Ta(100) (Im-3m) deposited on CaO$_{2}$(001) (I4/mmm) / r²SCAN+rVV10 / shortest distance across: 1.87 Å / interface dipole: -2.08 eV